We ran transition-state theory on optB88-vdW//r2SCAN+rVV10 on the reaction HfCp(OMe)3 → Hf(C5H5)(OMe)2* + OMe* (HfCp(OMe)3 = (cyclopentadienyl)trimethoxohafnium) on distorted bare cubic TaN(100) surface (1.54 nm² cell, gas at 10 Pa) (remark: r2SCAN+rVV10 missed its lab check on sticking probabilities; a structure isn't fully relaxed; its electronic state is in doubt; the ideal slab's distortion is peculiar to this cell; the product can fall back, so it assumes a further step that takes 1 s; with estimated vibrations) and found that its log10 of the net rate per site in s⁻¹, ignoring competing reactions (150 °C) is -11.6, its log10 of the net rate per site in s⁻¹, ignoring competing reactions (250 °C) is -9.5, its log10 of the net rate per site in s⁻¹, ignoring competing reactions (350 °C) is -8.1 and its log10 of the net rate per site in s⁻¹, ignoring competing reactions (450 °C) is -7.1.